1. Al2Li2Se3Te [C2]: DFT (PBE) ⟨d⟩ from the Li site to its 4 NNs 2.637 Å